DD-PBE0 on HSE06 geometries run on 4H-SiC, B_{Si}–C_{Si} pair, 4H polytype, charge 0, spin 1/2, on the quasi-cubic site of Si and the quasi-cubic site of Si, about C1 symmetry, nucleus: Si with 4 C at 1.87 to 1.90 Å, 1.9 Å from the atom with the most spin finished: spin density integrated over the atom's Voronoi cell = 0.007 electrons